Simulation summary

| crystal | case | functional | remark | share of the conduction band edge on V [%] | spin splitting of the conduction band edge (minority minus majority) [eV] |
|---|---|---|---|---|---|
| V-doped InGaZnO4 (R3m, 11.1% of Ga sites substituted, 1.4×10²¹ cm⁻³) | ordered uncharged dopants of point symmetry m, crystal with separate gallium and zinc layers, r2SCAN-optimized lattice of the undoped material, spin-orbit effects ignored | LAK on r²SCAN geometries | not checked against measurements; another form is close in energy, and other methods may prefer it | 0.8 | 0.014 |